## Sn(SeO3)2 in P21/c, F on O's site, site 4e at 0.28 0.16 0.2
r²SCAN with HSE06 band edges results
unpaired-spin count for q = +1: 0.00
unpaired-spin count for q = 0: 1
unpaired-spin count for q = -1: 0.00

## Ti3GeO8 in C222, No. 21, O-site F, site 8l at 0.25 0.46 0.75
r²SCAN with HSE06 band edges results
remark: further charges may be stable
unpaired-spin count for q = +1: 0.00
unpaired-spin count for q = 0: 1

## SrSi2 in P4332, (110) surface, ending in 2 Si over SrSi2
r²SCAN results
electron work function: 4.20 eV

## SnPd5P in P4/mmm, No. 123, neutral Sn vacancy, Sn-rich
r²SCAN results
unrelaxed defect formation energy: 2.01 eV
change in total magnetic moment: 0.0 Bohr magnetons

## polonium in Pm-3m, No. 221, (110) slab, terminated by a half layer of Po, with Po beneath
r²SCAN+rVV10 results
surface formation energy: 0.41 J/m²

## MnNiF6 in R-3, No. 148, (0001) slab, terminated by a half layer of Ni, with 3 F beneath
r²SCAN+U results
energy of occupied surface states above the valence band maximum: 0.64 eV
direction-averaged surface stress (tensile positive): -0.8 N/m

## rhombohedral LaAlO3 in R-3c, Ca on La's site next to Si on Al's site
HSE06 results
E_bind for neutral pair from neutral constituents (positive means attraction): 5.23 eV

## SnBa2S4 in P2_1/c, No. 14, (10-1) slab, terminated by 2 S, with S beneath, from the bulk band edges
r²SCAN+rVV10 results
valence band maximum below the vacuum level: 6.11 eV

## FeIBr5 in C2/c, No. 15
r²SCAN+U+rVV10 results
magnitude of the spin contribution to the iron magnetic moment in the presence of SOC: 3.82 Bohr magnetons

## CrNaP2Se6 in C2, No. 5
r²SCAN+rVV10 results
E_form: -0.56 eV/atom

## AgLi2Sb in F-43m, No. 216, (110) slab, AgLi2Sb-terminated, with AgLi2Sb beneath, from the bulk band edges
HSE06 results
CBM depth below vacuum: 2.99 eV

## arsenic dioxide in Pnma, No. 62, (100) slab, terminated by O (out of 3 O), with As, 2 O (out of 3 O) and As beneath
r²SCAN+rVV10 results
surface formation energy: 0.50 J/m²

## In2BaAs2 in P2/m, No. 10, neutral Ba vacancy, site 1g at 0.5 0 0.5, Ba-rich
r²SCAN+rVV10 results
unrelaxed defect formation energy: 4.12 eV
change in total magnetic moment: 0.0 Bohr magnetons

## MgO, Schottky pair, rock-salt
RPA+ on r²SCAN's orbitals results
remark: not checked against measurements
formation energy for non-interacting defects with full formal charges: 7.01 eV

## wurtz-kesterite SnZnLi2Se4, Sn-site Cr
HSE06 results
acceptor ionization energy (0/−): 1.35 eV
(0/−) level's depth below the conduction band minimum: 1.23 eV
(−/2−) level relative to the valence band maximum: 2.43 eV
(−/2−) level's depth below the conduction band minimum: 0.14 eV

## HZO in Pc, No. 7, Zr-site La complexed with Hf-site Sr, an ordered alloy
r²SCAN results
acceptor ionization energy (0/−): 0.17 eV
(−/3−) level relative to the valence band maximum: 0.61 eV

## LiBH4·H2O in P2_1/c, No. 14
r²SCAN+rVV10 results
NN H–O separation: 0.97 Å
NN H–B separation: 1.22 Å
NN Li–H separation: 1.96 Å

## In4Sb3Se in I-42m, (101) surface, ending in Se over In
r²SCAN+rVV10 results
electron work function: 4.56 eV

## AgMnLa2As2O2 in P-4m2, No. 115, neutral Mn vacancy, Mn-rich
r²SCAN results
formation enthalpy: 1.99 eV

## brownmillerite barium indate, Ba-site K, in the growth that favours it most
r²SCAN with HSE06 band edges results
remark: further charges may be stable
formation energy with the Fermi level at midgap: 0.97 eV

## ScSi0.733Ga0.267 in Cmcm, No. 63, random alloy
r²SCAN results
ΔE_mix: -7.0 meV per atom
alloy interaction parameter: -0.072 eV per shared site
net spin magnetization: 0.00 μ_B/atom
theoretical density: 3.76 g/cm³
unit-cell volume increase over the Vegard value: 0.0 %

## Co5Ni4 in I4/mmm, (100) surface, ending in half a plane of CoNi2 over Co2Ni
r²SCAN results
magnetic moment within the atomic spheres of the uppermost Ni atoms: 0.86 Bohr magnetons
magnetic moment within the atomic spheres of the uppermost Co atoms: 2.06 Bohr magnetons

## C11H16NO5P in P2_1, No. 4, (001) slab, H-terminated, with H and 2 C beneath, from the bulk band edges
r²SCAN+rVV10 results
CBM depth below vacuum: 1.64 eV

## IGZO in P2/m, No. 10, Ga-site Al complexed with the Ga vacancy, an ordered alloy
PBE0 results
remark: the host may rearrange around Al_Ga–v_Ga(0); Al_Ga–v_Ga can rearrange into a lower defect; the host may rearrange around v_Ga(0); v_Ga can rearrange into a lower defect
E_bind for (Al_Ga-V_Ga) (q = 0) from Al_Ga (q = 0) + V_Ga (q = 0) (positive means attraction): 0.04 eV